First-principles data

Q: What does HSE give for Na4MoN2O2 (P-1)?
A: The average volume per atom is 15 Å3/atom.

Q: What does PET-OMAD-S (machine-learned potential) give for AlAg2BS4 (No. 5)?
A: The average volume per atom is 18 Å3/atom.